Simulation summary

Calculations on a substitutional tellurium impurity at the oxygen site in monoclinic HfO2 (O site, CN = 4 (Hf), d_avg = 2.20 Å, M = 0 μB (q = +4), 1 μB (q = +3)) with DFT-HSE06 (remark: it has rearranged away from the named sites; one charge is never the lowest (negative U); an unsure charge correction; the host also self-traps holes; such energies were too low in their lab check) yield a vertical emission energy if radiative (hole capture at charge +3) of 1.34 eV and a vertical photoionization energy (hole release from charge +4) of 4.35 eV. With DD-r2SCAN, we obtain for Re on Si's site in 4H-SiC (P63mc) (on the quasi-cubic site of Si, net spin 1 μB at charge +2 and 2 μB at charge +1) (remark: such values missed their lab check) a vertical emission energy if radiative (electron capture at charge +2) of 2.91 eV and a vertical photoionization energy (hole release from charge +2) of 0.59 eV. Calculations on interstitial W in wurtzite GaN (P63mc) (net spin 1 μB at charge +3 and 2 μB at charge +2, in a metastable form at charge +3) with DFT-r2SCAN (remark: such energies were too low in their lab check) yield a vertical emission energy if radiative (electron capture at charge +3) of 0.88 eV, a vertical photoionization energy (electron release from charge +2) of 2.09 eV, a vertical emission energy if radiative (hole capture at charge +2) of 0.28 eV and a vertical photoionization energy (hole release from charge +3) of 1.49 eV. With DD-r2SCAN, we obtain for a substitutional iron impurity at the silicon site in α-quartz SiO2 (total magnetization (μB): 4 for q = 0, 5 for q = -1, metastable minimum for q = -1) (remark: such values missed their lab check) a vertical emission energy if radiative (electron capture at charge 0) of 6.20 eV, a vertical photoionization energy (electron release from charge -1) of 8.66 eV, a vertical emission energy if radiative (hole capture at charge -1) of 1.92 eV and a vertical photoionization energy (hole release from charge 0) of 4.38 eV. Calculations on substitutional tin paired with a monovacancy in diamond cubic Si (Fd-3m) (spin-polarized, total moment 2 μB at charge state 0 and 1 μB at charge state -1) with DD-r2SCAN (remark: it has rearranged away from the named sites; the spin is unsure; such values missed their lab check) yield a vertical emission energy if radiative (electron capture at charge 0) of 0.42 eV, a vertical photoionization energy (electron release from charge -1) of 0.51 eV, a vertical emission energy if radiative (hole capture at charge -1) of 0.64 eV and a vertical photoionization energy (hole release from charge 0) of 0.73 eV. With DD-r2SCAN, we obtain for Pt on Si's site in β-Si3N4 (P63/m) (net spin 0 μB at charge 0 and 1 μB at charge -1) (remark: a lower electronic state was found; such values missed their lab check) a vertical emission energy if radiative (electron capture at charge 0) of 3.67 eV, a vertical photoionization energy (electron release from charge -1) of 5.33 eV, a vertical emission energy if radiative (hole capture at charge -1) of 1.62 eV and a vertical photoionization energy (hole release from charge 0) of 3.28 eV. With DFT-HSE06, we obtain for a vacancy of C in C (Fd-3m) (net spin 3 μB at charge -1 and 2 μB at charge -2) (remark: such energies were too low in their lab check) a vertical emission energy if radiative (electron capture at charge -1) of 0.41 eV, a vertical photoionization energy (electron release from charge -2) of 0.60 eV, a vertical emission energy if radiative (hole capture at charge -2) of 4.69 eV and a vertical photoionization energy (hole release from charge -1) of 4.88 eV. Calculations on Fe on Ga's site in β-Ga2O3 (C2/m) (on the Ga site with 6 O neighbours at a mean 2.00 Å, net spin 5 μB at charge 0 and 4 μB at charge -1) with DD-r2SCAN (remark: the host also self-traps holes; this level is far from its measurements; such values missed their lab check) yield a vertical emission energy if radiative (hole capture at charge -1) of 3.52 eV. With DFT-r2SCAN, we obtain for a substitutional phosphorus impurity at the oxygen site in ZnGaInO4 (P2/m) (ordered cations, at the O site with nearest neighbours 3 In + 1 Zn (d_avg = 2.12 Å), spin moment 1 μB in the +6 charge state and 0 μB in the +5 charge state) (remark: it has rearranged away from the named sites; one charge is never the lowest (negative U); an unsure charge correction; one charge would lose its carrier to a band; such energies were too low in their lab check) a vertical emission energy if radiative (electron capture at charge +6) of 1.47 eV and a vertical photoionization energy (hole release from charge +6) of 0.33 eV. With DFT-HSE06, we obtain for a substitutional titanium impurity at the gallium site in zinc-blende GaAs (F-43m) (spin-polarized, total moment 0 μB at charge state +1 and 1 μB at charge state 0) (remark: such energies were too low in their lab check) a vertical emission energy if radiative (electron capture at charge +1) of 0.93 eV, a vertical photoionization energy (electron release from charge 0) of 1.19 eV, a vertical emission energy if radiative (hole capture at charge 0) of 0.16 eV and a vertical photoionization energy (hole release from charge +1) of 0.42 eV. Calculations on a substitutional mercury impurity at the zirconium site in monoclinic ZrO2 (spin-polarized, total moment 1 μB at charge state -1 and 0 μB at charge state -2) with DD-r2SCAN (remark: one charge is never the lowest (negative U); such values missed their lab check) yield a vertical emission energy if radiative (electron capture at charge -1) of 3.34 eV and a vertical photoionization energy (electron release from charge -2) of 5.17 eV. Calculations on a substitutional sulfur impurity at the oxygen site in corundum (Al2O3) (spin-polarized, total moment 0 μB at charge state +2 and 1 μB at charge state +1) with DFT-HSE06 (remark: one charge is never the lowest (negative U); a lower electronic state was found; such energies were too low in their lab check) yield a vertical emission energy if radiative (electron capture at charge +2) of 2.82 eV and a vertical photoionization energy (hole release from charge +2) of 5.30 eV. With DFT-HSE06, we obtain for an interstitial nitrogen atom in wurtzite ZnO (P63mc) (total magnetization (μB): 1 for q = +2, 2 for q = +1, metastable minimum for q = +2) (remark: one charge is never the lowest (negative U); such energies were too low in their lab check) a vertical emission energy if radiative (electron capture at charge +2) of 1.10 eV and a vertical photoionization energy (hole release from charge +2) of 1.45 eV.